First-principles data

Within r2SCAN, an O atom (bonded to 2 Ga and 1 Zn; 3.84 Å from the defect) at an O vacancy (charge 0; the missing O was bonded to 1 In, 1 Ga and 1 Zn; nearest metals In at 1.7 Å, Ga at 1.7 Å, Zn at 2.4 Å, Ga at 3.0 Å and Zn at 3.7 Å) in amorphous InGaZnO4 of low density (4.75 g/cm³) (remark: not checked against measurements; a learned potential made the glass; with the core hole its sign may differ) is found to have an initial-state O 1s binding-energy shift (relative to its element's mean in the defect-free film) of 0.25 eV and an initial-state O 1s binding-energy shift (relative to the same atom without the defect) of 0.01 eV. An O atom (bonded to 3 Ga; 3.75 Å from the defect) at interstitial H (charge -1; as H on metal; nearest metals Ga at 1.5 Å, Ga at 2.5 Å, In at 2.5 Å, Ga at 3.0 Å and Ga at 3.2 Å) in In-Ga-O in the amorphous phase (In:Ga at. ratio 1:5) was studied in r2SCAN (remark: not checked against measurements; a learned potential made the glass; usually not the lowest form at this charge; includes a lasting rearrangement of the glass; without the cell's charged background, about 0.2 eV higher per unit of positive charge; with the core hole its sign may differ), where its initial-state O 1s binding-energy shift (relative to its element's mean in the defect-free film) equals -0.64 eV and its initial-state O 1s binding-energy shift (relative to the same atom without the defect) equals 0.07 eV. An O atom (neighbours Ga at 1.89 Å (which has 5 O), In at 2.16 Å (5 O), In at 2.22 Å (6 O), In at 2.25 Å (5 O); 3.89 Å from the defect) at an O vacancy (charge +2; the missing O was bonded to 1 In and 2 Ga; nearest metals Ga at 2.1 Å, In at 2.3 Å, Ga at 2.8 Å, In at 3.4 Å and Ga at 3.4 Å) in In-Ga-O in the amorphous phase (In:Ga at. ratio 3:1) was studied in r2SCAN (remark: not checked against measurements; a learned potential made the glass; includes a lasting rearrangement of the glass; without the cell's charged background, about 0.2 eV higher per unit of positive charge; with the core hole its sign may differ), where its initial-state O 1s binding-energy shift (relative to its element's mean in the defect-free film) equals 0.18 eV and its initial-state O 1s binding-energy shift (relative to the same atom without the defect) equals 1.07 eV. An O atom (bonded to 2 In and 1 Zn; 3.47 Å from the defect) at interstitial H (charge -1; as a hydroxyl; nearest metals Zn at 2.4 Å, Zn at 2.5 Å, In at 2.6 Å, In at 2.6 Å and In at 2.8 Å) in In-Zn-O in the amorphous phase (In:Zn at. ratio 1:2) was studied in r2SCAN (remark: not checked against measurements; a learned potential made the glass; it may ionize in a larger cell; metals trap two of the electrons, and in HSE06 such forms are almost never as stable as charge +1; includes a lasting rearrangement of the glass; without the cell's charged background, about 0.2 eV higher per unit of positive charge; with the core hole its sign may differ), where its initial-state O 1s binding-energy shift (relative to its element's mean in the defect-free film) equals -0.59 eV and its initial-state O 1s binding-energy shift (relative to the same atom without the defect) equals -0.13 eV. An O atom (bonded to 2 Ga and 1 Zn; 2.53 Å from the defect) at an O vacancy holding one H (charge +1; as H on metal; the missing O was bonded to 3 In and 1 Ga; nearest metals In at 2.1 Å, Ga at 2.2 Å, In at 2.3 Å, In at 2.7 Å and Zn at 3.0 Å) in amorphous indium gallium zinc oxide with an atomic ratio of In:Ga:Zn = 4:1:1 was studied in r2SCAN (remark: not checked against measurements; a learned potential made the glass; without the cell's charged background, about 0.2 eV higher per unit of positive charge; with the core hole its sign may differ), where its initial-state O 1s binding-energy shift (relative to its element's mean in the defect-free film) equals 0.22 eV and its initial-state O 1s binding-energy shift (relative to the same atom without the defect) equals 0.30 eV. An O atom (bonded to 2 Ga; 2.69 Å from the defect) at interstitial H (charge -1; as a hydroxyl; nearest metals Ga at 2.4 Å, Ga at 2.5 Å, Ga at 2.5 Å, Ga at 2.6 Å and Ga at 2.9 Å) in amorphous Ga2O3 was studied in r2SCAN (remark: not checked against measurements; a learned potential made the glass; metals trap two of the electrons, and in HSE06 such forms are almost never as stable as charge +1; without the cell's charged background, about 0.2 eV higher per unit of positive charge; with the core hole its sign may differ), where its initial-state O 1s binding-energy shift (relative to its element's mean in the defect-free film) equals -0.05 eV and its initial-state O 1s binding-energy shift (relative to the same atom without the defect) equals 0.41 eV. Within r2SCAN, an O atom (bonded to 1 In and 2 Ga; 2.89 Å from the defect) at an O vacancy (charge 0; the missing O was bonded to 1 In, 1 Ga and 2 Zn; nearest metals In at 1.5 Å, Ga at 1.8 Å, Zn at 1.8 Å, Zn at 2.8 Å and Ga at 3.7 Å) in amorphous indium gallium zinc oxide with an atomic ratio of In:Ga:Zn = 2:1:1 (remark: not checked against measurements; a learned potential made the glass; with the core hole its sign may differ) is found to have an initial-state O 1s binding-energy shift (relative to its element's mean in the defect-free film) of -0.05 eV and an initial-state O 1s binding-energy shift (relative to the same atom without the defect) of -0.11 eV. An O atom (neighbours Zn at 1.88 Å (which has 4 O), Zn at 1.99 Å (4 O), Zn at 2.03 Å (4 O), Zn at 2.09 Å (4 O); 3.8 Å from the defect) at an O vacancy (charge 0; the missing O was bonded to 2 Ga and 2 Zn; nearest metals Ga at 1.4 Å, Ga at 1.6 Å, Zn at 2.1 Å, Zn at 2.5 Å and Zn at 3.3 Å) in amorphous indium gallium zinc oxide with an atomic ratio of In:Ga:Zn = 1:3:6 was studied in r2SCAN (remark: not checked against measurements; a learned potential made the glass; with the core hole its sign may differ), where its initial-state O 1s binding-energy shift (relative to its element's mean in the defect-free film) equals -0.23 eV and its initial-state O 1s binding-energy shift (relative to the same atom without the defect) equals -0.40 eV. Within r2SCAN, an O atom (bonded to 1 In, 1 Ga and 1 Zn; 2.81 Å from the defect) at an O vacancy holding one H (charge +1; as H on metal; the missing O was bonded to 3 Ga; nearest metals Ga at 1.9 Å, Ga at 2.3 Å, Ga at 2.3 Å, Zn at 2.5 Å and Ga at 3.4 Å) in amorphous indium gallium zinc oxide with an atomic ratio of In:Ga:Zn = 1:2:1 (remark: not checked against measurements; a learned potential made the glass; without the cell's charged background, about 0.2 eV higher per unit of positive charge; with the core hole its sign may differ) is found to have an initial-state O 1s binding-energy shift (relative to its element's mean in the defect-free film) of -0.75 eV and an initial-state O 1s binding-energy shift (relative to the same atom without the defect) of -0.04 eV. An O atom (bonded to 2 In and 2 Zn; 2.95 Å from the defect) at an O vacancy holding one H (charge +1; as H on metal; the missing O was bonded to 2 In and 1 Zn; nearest metals Zn at 1.9 Å, In at 1.9 Å, In at 2.1 Å, Zn at 3.4 Å and Zn at 3.5 Å) in amorphous In-Zn oxide (In:Zn = 1:1) was studied in r2SCAN (remark: not checked against measurements; a learned potential made the glass; without the cell's charged background, about 0.2 eV higher per unit of positive charge; with the core hole its sign may differ), where its initial-state O 1s binding-energy shift (relative to its element's mean in the defect-free film) equals -0.12 eV and its initial-state O 1s binding-energy shift (relative to the same atom without the defect) equals 0.17 eV. Within r2SCAN, an O atom (bonded to 4 Zn; 3.02 Å from the defect) at interstitial H (charge -1; as a hydroxyl; nearest metals Zn at 2.3 Å, Zn at 2.3 Å, Zn at 2.6 Å, Zn at 2.7 Å and Zn at 2.9 Å) in In-Zn-O in the amorphous phase (In:Zn at. ratio 1:5) (remark: not checked against measurements; a learned potential made the glass; it may ionize in a larger cell; metals trap two of the electrons, and in HSE06 such forms are almost never as stable as charge +1; without the cell's charged background, about 0.2 eV higher per unit of positive charge; with the core hole its sign may differ) is found to have an initial-state O 1s binding-energy shift (relative to its element's mean in the defect-free film) of 0.18 eV and an initial-state O 1s binding-energy shift (relative to the same atom without the defect) of 0.11 eV. An O atom (bonded to 4 In; 3.77 Å from the defect) at interstitial H (charge -1; as a hydroxyl; nearest metals In at 2.4 Å, In at 2.5 Å, In at 2.5 Å, In at 2.6 Å and In at 3.1 Å) in amorphous indium gallium zinc oxide with an atomic ratio of In:Ga:Zn = 10:1:1 was studied in r2SCAN (remark: not checked against measurements; a learned potential made the glass; it may ionize in a larger cell; metals trap two of the electrons, and in HSE06 such forms are almost never as stable as charge +1; includes a lasting rearrangement of the glass; without the cell's charged background, about 0.2 eV higher per unit of positive charge; with the core hole its sign may differ), where its initial-state O 1s binding-energy shift (relative to its element's mean in the defect-free film) equals 0.07 eV and its initial-state O 1s binding-energy shift (relative to the same atom without the defect) equals 0.11 eV.